DFT results

With HSEsol, we obtain for Ge₃Si (P6̄m2) (-3% [0001] uniaxial strain) a calculated band gap Eg of 0.50 eV.
Calculations on Sn₂CdMgO₆ (R3) with HSE06@PBE yield a calculated band gap Eg of 3.13 eV.
With hybrid DFT (HSE06), we obtain for Cu2Se (Pn-3m) a calculated band gap Eg of 2.52 eV. Experiment gives Cu2Se (phase not stated) a band gap of 1.4 eV (300 K, indirect).
Calculations on Cd4SSe2Te (Pmm2) (-2% uniaxial strain along [010]) with hybrid DFT (HSE06) yield a calculated band gap Eg of 1.06 eV.
Calculations on silicon dioxide (SiO₂) (P6₂22) (-2.4% (101̄0) biaxial strain) with DFT (PBEsol) yield a calculated band gap Eg of 5.51 eV. Experiment gives unstrained SiO2 (phase not stated) a band gap of 9.0 eV (indirect).
Calculations on VTaS₅ (I4mm) (P = 1 GPa) with DFT-LDA yield a calculated band gap Eg of 0.00 eV.
With HSE06@PBE, we obtain for GeSi2N4 (Cc) (-2.4% uniaxial strain along [010]) a calculated band gap Eg of 4.85 eV.
With hybrid DFT (HSE06), we obtain for an atomically thin sheet of Zn₂SeTe (in the Sn₂SeTe lattice) (remark: doubtful: a control may not isolate what it is meant to, or may not be quite as described) a calculated band gap Eg of 2.42 eV.
Calculations on ZnHgCd₂S₄ (P3m1) (P3m1 chemical order, 10% hetero-pairs) with PBE0@PBE yield a calculated band gap Eg of 2.27 eV.
With DFT-LDA, we obtain for sodium iodide (NaI) (Fm3̄m) a calculated band gap Eg of 3.41 eV. In experiments on it, the band gap is 5.9 eV.
With PW91, we obtain for β-lead(IV) oxide (P4₂/mnm) (-2% [001] uniaxial strain) a calculated band gap Eg of 0.00 eV. In experiments on unstrained PbO2 (β, P42/mnm), the optical gap is 1.7 eV.
With r2SCAN+D4, we obtain for bismuth oxysulfide (Bi₂O₂S) (R3̄m) a calculated band gap Eg of 1.50 eV.